Calculated properties

* MgZnO₂ [No. 26], Ir at the Zn position, an ordered alloy: DFT (r2SCAN) (remark: the spin is unsure) unpaired electron count at charge +3 0.0, unpaired electron count at charge +2 1, unpaired electron count at charge +1 2, unpaired electron count at charge 0 3, Ir local moment for q = +2 (PAW sphere) 0.62 Bohr magnetons, Ir local moment for q = +1 (PAW sphere) 1.37 Bohr magnetons
* γ-InSe [R3m], interstitial Fe: r2SCAN+rVV10 (remark: a lower state may be missing) unpaired electron count at charge +2 4, unpaired electron count at charge +1 3, unpaired electron count at charge 0 2, Fe local moment for q = +2 (PAW sphere) 3.47 Bohr magnetons, Fe local moment for q = +1 (PAW sphere) 2.89 Bohr magnetons, Fe local moment for q = 0 (PAW sphere) 2.18 Bohr magnetons
* BiSbTe₃ [No. 10], Ga at the Bi position, an ordered alloy: r2SCAN+rVV10 (remark: a lower state may be missing) unpaired electron count at charge -1 1, unpaired electron count at charge -2 0.0, Ga local moment for q = -1 (PAW sphere) 0.18 Bohr magnetons
* Si₂CN₄ [No. 41], W at the C position: DFT (r2SCAN) (remark: the spin is unsure) unpaired electron count at charge -4 0.0, W local moment for q = +1 (PAW sphere) 0.86 Bohr magnetons, W local moment for q = -1 (PAW sphere) 0.71 Bohr magnetons, W local moment for q = -3 (PAW sphere) 0.55 Bohr magnetons
* luzonite-type Ga₃AlAs₄, Pb at the Al position, an ordered alloy: DFT (r2SCAN) unpaired electron count at charge +1 0.0, unpaired electron count at charge 0 1, Pb local moment for q = 0 (PAW sphere) 0.10 Bohr magnetons
* 2H-MoTe₂ [No. 194], Fe interstitial defect: r2SCAN+rVV10 (remark: a lower state may be missing) unpaired electron count at charge +1 3, unpaired electron count at charge 0 2, unpaired electron count at charge -1 3, Fe local moment for q = +1 (PAW sphere) 2.29 Bohr magnetons, Fe local moment for q = 0 (PAW sphere) 2.05 Bohr magnetons, Fe local moment for q = -1 (PAW sphere) 2.15 Bohr magnetons
* Ge₄SeS₃ [No. 2], C at the S position, an ordered alloy, on the 2i site with 3 Ge neighbours at a mean 2.43 Å: r2SCAN+rVV10 unpaired electron count at charge 0 0.0, unpaired electron count at charge -1 1, unpaired electron count at charge -2 0.0, C local moment for q = -1 (PAW sphere) 0.06 Bohr magnetons
* sphalerite (ZnS), Pd at the Zn position: DFT (r2SCAN) (remark: the spin is unsure) unpaired electron count at charge +1 3, unpaired electron count at charge 0 2, unpaired electron count at charge -1 1, unpaired electron count at charge -2 0.0, Pd local moment for q = +1 (PAW sphere) 1.14 Bohr magnetons, Pd local moment for q = 0 (PAW sphere) 0.96 Bohr magnetons
* cubic Sc₂O₃ [No. 206], As at the O position: DFT (r2SCAN) unpaired electron count at charge +7 0.0
* WO₃ [No. 14], Ru interstitial defect: DFT (r2SCAN) (remark: the spin is unsure; a lower state may be missing) unpaired electron count at charge +6 2, unpaired electron count at charge +5 3, unpaired electron count at charge +4 2, unpaired electron count at charge +3 1, unpaired electron count at charge +2 0.0, Ru local moment for q = +6 (PAW sphere) 1.28 Bohr magnetons
* ScAl7N8 [Cm], Li on Al's site, an ordered alloy, on the 2a site with 4 N neighbours at a mean 1.91 Å: DFT (r2SCAN) (remark: the spin is unsure) unpaired electron count at charge +2 2, unpaired electron count at charge +1 1
* wurtzite BeO [P63mc], Ca on Be's site: DFT (r2SCAN) unpaired electron count at charge +1 1, unpaired electron count at charge 0 0.0, unpaired electron count at charge -2 0.0
* orthorhombic perovskite PbZrO₃ [No. 55], Mn at the Zr position: DFT (r2SCAN) unpaired electron count at charge +3 2, unpaired electron count at charge 0 3, unpaired electron count at charge -1 4, unpaired electron count at charge -2 5, Mn local moment for q = +3 (PAW sphere) 2.31 Bohr magnetons, Mn local moment for q = 0 (PAW sphere) 2.83 Bohr magnetons
* Pb₂ZrTiO₆ [No. 160], Cr interstitial defect: DFT (r2SCAN) (remark: a lower state may be missing) unpaired electron count at charge 0 2, Cr local moment for q = +1 (PAW sphere) 2.92 Bohr magnetons
* GaAl₃P₄ [No. 215], Pd at the Al position, an ordered alloy: DFT (r2SCAN) (remark: the spin is unsure) unpaired electron count at charge +2 1, unpaired electron count at charge -2 1, Pd local moment for q = +2 (PAW sphere) 0.23 Bohr magnetons, Pd local moment for q = -2 (PAW sphere) 0.37 Bohr magnetons